Simulation summary

Ca-Mg-Au compound Ca₂MgAu [P4/mmm, no. 123], (110)-oriented surface, 7.6 Å thick film; DFT (r2SCAN); calculated band gap: 0.00 eV
(112̄0) KHS surface [R3m, no. 160], 9.8 Å thick film; hybrid DFT (HSE06); EA: 1.48 eV
ZrSn2PtSe8 [C2]; DFT-LDA; hole effective mass mh* harmonically averaged over directions: 0.358 m0
indium tantalum vanadium oxide In₆TaVO₈ [Pmm2, no. 25]; MS1 (remark: doubtful: it includes the strain energy of another functional's geometry); ΔH_mix relative to In₃VO₄ (Imm2) and In₃TaO₄ (Imm2): -1.190 meV/atom
iron zinc tin oxide FeZnSn₂O₆ [R3, no. 146], neutral Fe monovacancy (V_Fe), cell size N_atoms = 40; WC; N(E) within ~0.4 eV of EF: 0.253 states/eV per atom; spin polarization P close to the Fermi level: -98.38 %; total magnetic moment per cell: 14.03 μ_B; highest spin magnetic moment among all atomic sites: 3.899 μ_B
As [P3̄m1, no. 164], neutral As self-interstitial (Asᵢ), cell size N_atoms = 36; r2SCAN+D3(BJ); displacement d_max of the most displaced host atom: 1.781 Å
Ba4PbSn3O12 [Im-3m], Cr substituting for Sn, 1 in 6; hybrid DFT (HSE06); calculated gap between the highest occupied and lowest unoccupied levels: 2.008 eV; total magnetic moment per cell: 2 μ_B; highest spin magnetic moment among all atomic sites: 2.047 μ_B
rubidium calcium tin selenide Rb₂CaSn₂Se₄ [C2/m, no. 12]; PET-OMat-S (machine-learned potential); mean atomic volume: 33.4 Å^3/atom
Fe-Co-Pd compound Fe₂CoPd₃ [P4/mmm, no. 123], (110)-oriented surface, 3.7 Å thick film; HSE12s; calculated band gap: 0.00 eV
FeSb2O6, (100) film, about 9 Å thick, with Se for the outermost O; DFT (PBEsol); work function: 5.37 eV
Mg-Pd-Ag compound Mg₇Pd₂Ag [P3m1, no. 156]; DFT (r2SCAN); ΔEf: -0.28 eV/atom
CrCu8 [I4/mmm], (110) surface, 10.8 Å film; hybrid DFT (HSE06) (remark: doubtful: it includes the strain energy of another functional's geometry); surface energy: 1.40 J/m²